DFT results

We ran v2-sregTM on LiMoOsAl (F-43m) and found that its density of states N(E) averaged over approximately EF ± 0.4 eV is 0.210 states/eV per atom. When a (010) film of PbS2 (about 10 Å thick, with Mn for the outermost Pb) is calculated with HSE06 hybrid DFT (remark: doubtful), the EA is 4.60 eV. We ran MACE-MPA-0 (machine-learned potential) on neutral antisite lanthanum on the sodium sublattice (site 2 of 2) in KNa2LaCl6 (R3, no. 146) (30-atom cell, from the pure elements) and found that its E_f is 0.80 eV. When Zr2Ti4NbN7 (R-3m) is calculated with GGA-PBEsol, the single-crystal elastic constant C33 is 485.0 GPa, the single-crystal elastic constant C44 is 215.4 GPa and the isotropic Poisson ratio (VRH) is 0.243. We ran HSE06 hybrid DFT on Ti2PdCu2Zn2 (R-3m, no. 166) and found that its calculated Eg is 0.00 eV. When substitutional tungsten on the copper site in SrCuO2 (Cmcm, no. 63) (1 in 8) is calculated with GGA-PBEsol, the density of states N(E) averaged over approximately EF ± 0.4 eV is 0.198 states/eV per atom. We ran r2SCAN meta-GGA on Ca3PBrCl2 (P4/mmm, no. 123) and found that its mh* (harmonic average over directions) is 0.471 m₀, its polycrystalline shear modulus in the Voigt-Reuss-Hill approximation is 28.79 GPa, its VRH-averaged elastic modulus E is 70.48 GPa, its E_mix (ref. Ca3PBr3 and Ca3PCl3, both Pm-3m) is 4.309 meV per atom, its isotropic Poisson ratio (VRH) is 0.224 and its vL (polycrystal) is 5.541 km/s. We ran HSE12 on Rb2TlBr3 (Immm, no. 71) and found that its calculated minimum direct energy gap is 4.960 eV and its mh* (harmonic average over directions) is 1.067 m₀. When a GaAl3PSb3(11-20) slab (R3m, no. 160) (4.2 Å film) is calculated with DFT-LDA, the calculated minimum direct energy gap is 1.715 eV. When substitutional selenium on the sulfur site (site 2 of 4) in Y5S7 (C2/m, no. 12) (1 in 21) is calculated with MACE-MPA-0 (machine-learned potential), the substitution energy E_sub is 0.47 eV. When IrNiCu5 (Cm, no. 8) is calculated with GGA-PBEsol, the ΔEf is 0.08 eV atom⁻¹. When AuSnAs (C2, no. 5) is calculated with HSE06 hybrid DFT, the calculated Eg is 0.23 eV. We ran MS-PBEl on substitutional tin on the silicon site in anticotunnite Mg2Si (1 in 16) and found that its density of states N(E) averaged over approximately EF ± 0.4 eV is 0.188 states/eV per atom. We ran WC on TiPd2 (I4/mmm, no. 139) and found that its density of states N(E) averaged over approximately EF ± 0.4 eV is 0.656 states/eV per atom. We ran GGA-PBEsol on Al3Ga2NP4 (P1, no. 1) and found that its ΔEf is -0.58 eV atom⁻¹. When a Hf2TiSiC4(11-20) slab (P3m1, no. 156) (6.8 Å film) is calculated with vdW-DF3-opt1, the EA is 3.09 eV. We ran GGA-PBEsol on Ni substituting for Ir (site 1 of 2) in W2Ir3Co3 (Amm2) (1 in 12) and found that its density of states N(E) averaged over approximately EF ± 0.4 eV is 0.739 states/eV per atom, its spin polarization near the Fermi level is -1.31 %, its total spin magnetic moment of the cell is 4.291 Bohr magnetons and its maximum atom-resolved spin moment is 0.778 Bohr magnetons. When Zn3HgSSeTe2 (Fmm2, no. 42) is calculated with Stillinger-Weber (force field), the bulk elastic modulus is 67 GPa. We ran PET-OMat-S (machine-learned potential) on Fe4Al3Si (P4/mmm, no. 123) and found that its ΔEf is -0.39 eV atom⁻¹. When a (0001) film of V4Mo (about 9 Å thick ({111} on the underlying cubic axes)) is calculated with r2SCAN+SOC, the density of states N(E) averaged over approximately EF ± 0.2 eV is 1.354 states/eV per atom. When the (11-20) surface of Ta2NbWC3 (R3m) (6.2 Å film) is calculated with r2SCAN meta-GGA, the specific surface energy is 3.29 J/m2. We ran DFT-LDA on a MnAu2Ag6(001) slab (C2/m, no. 12) (12.1 Å film) and found that its net spin moment is 0.48 μ_B/atom. We ran r2SCAN meta-GGA on FeTa2S6 (C2/m) and found that its density of states N(E) averaged over approximately EF ± 0.2 eV is 0.162 states/eV per atom, its spin polarization near the Fermi level is -18.56 % and its maximum atom-resolved spin moment is 2.476 Bohr magnetons. When MgCd4O5 (I4/mmm, no. 139) is calculated with GGA-PBEsol, the volume is 12.3 Å³/atom.